Computed values

Calculations on the (110) tetragonal NiPt4 surface in I4/m (4.3 Å film) with r2SCAN meta-GGA yield a density of states N(E) averaged over approximately EF ± 0.2 eV of 1.247 states/eV per atom, a spin polarisation in the vicinity of the Fermi level of -53.03 % and a largest atomic spin magnetic moment of 1.148 μ_B.
With HSE06 hybrid DFT, we obtain for the (001) monoclinic Ge3Mo2 surface in C2/m (8.0 Å film) a density of states N(E) averaged over approximately EF ± 0.2 eV of 0.597 states/eV per atom.
With PBEsol+SOC, we obtain for the (0001) rhombohedral Al2CoFe4 surface in R-3m (5.8 Å film) a density of states N(E) averaged over approximately EF ± 0.2 eV of 0.899 states/eV per atom, a largest atomic spin magnetic moment of 2.591 μ_B and a magnitude of the largest atomic orbital magnetic moment of 0.053 μ_B.
Calculations on the (10-10) hexagonal Al6IrSi2 surface in P-62m (5.8 Å film) with DFT (PBEsol) yield a density of states N(E) averaged over approximately EF ± 0.2 eV of 0.363 states/eV per atom.
With HSE06 hybrid DFT, we obtain for a (100) film of BaMgGa3 (about 14 Å thick, with Al for the outermost Ga) a density of states N(E) averaged over approximately EF ± 0.2 eV of 0.390 states/eV per atom.
Calculations on the (11-20) rhombohedral CCr2Ga surface in R-3m (7.1 Å film) with r2SCAN meta-GGA yield a density of states N(E) averaged over approximately EF ± 0.2 eV of 0.583 states/eV per atom, a spin polarisation in the vicinity of the Fermi level of 18.40 % and a largest atomic spin magnetic moment of 2.954 μ_B.
With r2SCAN meta-GGA, we obtain for the (110) tetragonal Ga5PtRh4 surface in P4/mmm (8.3 Å film) a density of states N(E) averaged over approximately EF ± 0.2 eV of 0.436 states/eV per atom.
Calculations on the (110) tetragonal Al4InIr5 surface in P4/mmm (8.4 Å film) with optPBE-vdW yield a density of states N(E) averaged over approximately EF ± 0.2 eV of 0.461 states/eV per atom.
With r2SCAN meta-GGA, we obtain for trigonal AgInTe2 in P3m1 a density of states N(E) averaged over approximately EF ± 0.2 eV of 0.120 states/eV per atom.
With DFT (PBEsol), we obtain for a (101) thin film of Au2NiZn3 (about 9 Å thick (on the ordered crystal's own axes), with Ag for the outermost Au) a density of states N(E) averaged over approximately EF ± 0.2 eV of 0.347 states/eV per atom.
With r2SCAN meta-GGA, we obtain for the (11-20) surface of AlB2-type HfB2 in P6/mmm (10.9 Å film) a density of states N(E) averaged over approximately EF ± 0.2 eV of 0.392 states/eV per atom.
Calculations on the (010) orthorhombic Ru2Si surface in Pnma (8.0 Å film) with BEEF-vdW yield a density of states N(E) averaged over approximately EF ± 0.2 eV of 0.783 states/eV per atom.
Calculations on the (100) monoclinic CuIn2Pd8 surface in C2/m (13.3 Å film) with r2SCAN meta-GGA yield a density of states N(E) averaged over approximately EF ± 0.2 eV of 0.536 states/eV per atom.
Calculations on the (100) monoclinic Mo6Nb3W surface in P2_1/m (15.0 Å film) with optB88-vdW yield a density of states N(E) averaged over approximately EF ± 0.2 eV of 0.739 states/eV per atom.
Calculations on the (100) surface of BaAu4As2 in C2/m (12.0 Å film) with HSE06 hybrid DFT yield a density of states N(E) averaged over approximately EF ± 0.2 eV of 0.096 states/eV per atom.
Calculations on a free-standing 2D crystal of monoclinic Nb2PdS6 in C2/m (2 layers) with r²SCAN+D3(BJ) yield a density of states N(E) averaged over approximately EF ± 0.2 eV of 0.138 states/eV per atom.